Simulation summary

Q: What does GFN1-xTB (tight binding) give for a neutral carbon vacancy (V_C) in hexagonal Ge5C (space group P-62m, hexagonal) (36-atom cell)?
A: The density of states N(E) averaged over approximately E_F ± 0.4 eV is 0.203 states/eV per atom.

Q: What does DFT (LDA) give for monoclinic Ga5N2P2As (space group Cm, monoclinic)?
A: The density of states N(E) averaged over approximately E_F ± 0.4 eV is 0.069 states/eV per atom.

Task: estimate the DFT-PBE result for a neutral nitrogen vacancy (V_N) in rhombohedral HfZrCN (space group R3m, rhombohedral) (28-atom cell) (remark: doubtful: the average over energy may be far from the value at the Fermi level itself, and can even change the other way).
Answer: density of states N(E) averaged over approximately E_F ± 0.4 eV 0.227 states/eV per atom

Q: What does SCAN give for Bi substituting for Te in marcasite FeTe2 (space group Pnnm) (1 in 16)?
A: The density of states N(E) averaged over approximately E_F ± 0.4 eV is 0.245 states/eV per atom.

Task: estimate the DFT-PBEsol result for a neutral gallium-on-cadmium antisite defect (Ga_Cd) (site 2 of 2) in monoclinic LiCdGa2 (space group P2/m, monoclinic) (24-atom cell).
Answer: density of states N(E) averaged over approximately E_F ± 0.4 eV 0.346 states/eV per atom

Q: What does DFT-r2SCAN give for Ge4ZrNbTi2O16 (space group I222) (remark: doubtful)?
A: The density of states N(E) averaged over approximately E_F ± 0.4 eV is 0.153 states/eV per atom and the spin polarisation in the vicinity of the Fermi level is 67.42 %.

Q: What does DFT-PBEsol give for a neutral germanium-on-silicon antisite defect (Ge_Si) in orthorhombic ordered Si0.5Ge0.5 (space group Iba2, orthorhombic) (32-atom cell)?
A: The density of states N(E) averaged over approximately E_F ± 0.4 eV is 0.199 states/eV per atom.

Task: estimate the AM05 result for cubic Li2AuCd (space group Fm-3m, cubic).
Answer: density of states N(E) averaged over approximately E_F ± 0.4 eV 0.288 states/eV per atom